{"formula": "first-order saddle point on the gas-phase ligand-exchange pathway from WOF4 + Ga(CH3)3 to WO(CH3)F3 + Ga(CH3)2F", "case": "singlet path", "xc": "ωB97X-D3(BJ)", "breaking W–F bond length [Å]": 2.58, "MBO of the breaking W–F bond": 0.14, "breaking Ga–C bond length [Å]": 2.91, "MBO of the breaking Ga–C bond": 0.07, "d(W–C) of the forming bond [Å]": 2.16, "Mayer bond order of the forming W-C bond": 0.98}
{"formula": "transition state for the gas-phase silylation reaction WOF4 + SiH2Cl2 → WO(SiHCl2)F3 + HF", "case": "singlet path", "xc": "ωB97X-V", "breaking W–F bond length [Å]": 2.15, "MBO of the breaking W–F bond": 0.44, "breaking H–Si bond length [Å]": 1.85, "MBO of the breaking H–Si bond": 0.37, "d(W–Si) of the forming bond [Å]": 2.86, "Mayer bond order of the forming W-Si bond": 0.48}
{"formula": "reactant complex (RC) for WF6 + Si(NH2)(OSiH3)3 → W(NH2)F5 + SiF(OSiH3)3 in the gas phase", "case": "singlet; second reactant: a molecular model of an amino group on oxide; surface modeled: silicon oxynitride", "xc": "ωB97X-D3(BJ)", "tungsten–fluorine distance for the bond that the reaction cleaves [Å]": 1.89, "Mayer bond order of the W–F bond broken in the reaction": 0.90, "silicon–nitrogen distance for the bond that the reaction cleaves [Å]": 1.79, "Mayer bond order of the Si–N bond broken in the reaction": 0.96, "r(W–N) for the bond made in the reaction [Å]": 2.26, "MBO of the W–N bond that forms in the reaction": 0.56}